## trigonal InGeS₃ in P-31m
r2SCAN+D3(BJ) results
energy of formation: -0.64 eV per atom

## tetragonal Zr₄NiGa in I422
r2SCAN results
energy of formation: -0.39 eV per atom

## monoclinic ReOF₂ in C2/m, 2D sheet, layer number N = 1
rVV10 results
energy of formation: -1.91 eV per atom

## La3Al5SnO14 in P321
r2SCAN results
energy of formation: -3.36 eV per atom

## monoclinic ScSbS₂ in C2/c
HSE06 results
energy of formation: -1.29 eV per atom

## rhombohedral InBiTe₂ in R3m
HSE06 results
energy of formation: -0.25 eV per atom

## rhombohedral Ba₈Ir₄Al₃Ga in R3m
r2SCAN results
energy of formation: -0.44 eV per atom

## orthorhombic Ca₃SiO in Imma
PBEsol+D3 results
energy of formation: -1.70 eV per atom

## monoclinic ZrSn₄S₁₀ in C2/m, 2D sheet, layer number N = 1
r2SCAN+D3(BJ)-ATM results
energy of formation: -0.76 eV per atom

## Zr3Ti3GaBiSb in P-6
WC results
remark: doubtful: it includes the strain energy of another functional's geometry
energy of formation: -0.57 eV per atom

## monoclinic Hf₃ZrSe₅Te₃ in Cm
r2SCAN+D3(BJ) results
energy of formation: -1.34 eV per atom

## cubic PdTl₂Cl₆ in Fm-3m
PBEsol results
energy of formation: -0.78 eV per atom